First-principles data

| Crystal | Space group | System | Theory | Result |
|---|---|---|---|---|
| CaMg₂Au₂ | P4/mmm, No. 123 | - | optPBE-vdW | N(E) within ~0.4 eV of E_F 0.463 states/eV per atom |
| FeNi₆Ge | P4/mmm, No. 123 | cobalt dopant on an iron site, substituted fraction x = 1/4 | GGA-PBEsol | N(E) within ~0.4 eV of E_F 0.901 states/eV per atom; spin polarization around the Fermi energy -40.53 %; total magnetization of the cell 20.4 μB; largest on-site spin moment 2.906 μB |
| Mo₃ReS₄Se₄ | Pmm2, No. 25 | neutral selenium vacancy defect (next to 1 Mo and 2 Re), simulation box of 24 atoms | vdW-DF-cx | N(E) within ~0.4 eV of E_F 0.180 states/eV per atom |
| ZnCdAs₈ | P1̄, No. 2 | - | LDA | N(E) within ~0.4 eV of E_F 0.124 states/eV per atom |
| Nb₄WC₂N₃ | P6̄m2, No. 187 | - | TM | N(E) within ~0.4 eV of E_F 0.333 states/eV per atom |
| TiWRu₃Co₃ | P4mm, No. 99 | zirconium dopant on a titanium site, substituted fraction x = 1/4 | BEEF-vdW | N(E) within ~0.4 eV of E_F 1.203 states/eV per atom |
| Sc₄CTeS | Imma, No. 74 | - | GGA-PBEsol | N(E) within ~0.4 eV of E_F 0.615 states/eV per atom |
| Sc₂RhIn₈ | P4/mmm, No. 123 | - | rev-vdW-DF2 | N(E) within ~0.4 eV of E_F 0.406 states/eV per atom |
| Au₅AgSb | P4/mmm, No. 123 | arsenic dopant on an antimony site, substituted fraction x = 1/4 | HSE06 | N(E) within ~0.4 eV of E_F 0.312 states/eV per atom |
| SrLaY₂Co | P2/m, No. 10 | - | r²SCAN+SOC | N(E) within ~0.4 eV of E_F 1.083 states/eV per atom |
| LaYTe2O2 | Aea2 | - | SCAN+rVV10 | N(E) within ~0.4 eV of E_F 0.191 states/eV per atom |
| Mo₂CrIr₅ | Amm2, No. 38 | - | r²SCAN+rVV10 | N(E) within ~0.4 eV of E_F 0.652 states/eV per atom |